DFT results

HSE06-D3(BJ) gives the band of the bend of OH bonded to Hf and Si (mixed with the Si-O stretch of O bonded to Hf and Si; the higher in wavenumber of 2 such; one mode per cell) at the reacting site after the step (O)2HfCl2* + H2O → (O)2HfCl(OH)* + HCl (earlier: HfCl4 binds at O-H and loses Cl as HCl, then the grafted group loses Cl as HCl to another O-H) on amorphous SiO2 with 4.1 OH per nm² (1.5 nm² cell) (remark: not checked against measurements; one small patch, and a learned potential made the glass; the product may have lower forms) a per-cell infrared absorption intensity for light polarized normal to the surface of 12 km/mol.
rev-vdW-DF2 predicts that the band of the Ge-Si stretch of SiH3 bonded to Ge (one mode per cell) at the reacting site after the step SiH4(g) → SiH3* + H* (at neighbouring atoms of two dimers in one row (bare Ge and bare Ge)) on silicon (001) (clean, 2x1 reconstruction) (2.4 nm² cell) (remark: not checked against measurements; the product may have lower forms) has a per-cell infrared absorption intensity for light polarized normal to the surface of 0.0 km/mol.